spin-polarised G0W0@r2SCAN (with r2SCAN+U's spin-orbit coupling added) gives W2ZnCuO8 (P1) (start: r²SCAN) a band gap by G0W0 from r2SCAN with spin-orbit coupling of 2.51 eV, a splitting of the conduction edge between the spins by G0W0 from r2SCAN with spin-orbit coupling of 0.00 eV and a margin from the conduction edge up to the lowest empty d level by G0W0 from r2SCAN with spin-orbit coupling of 0.00 eV.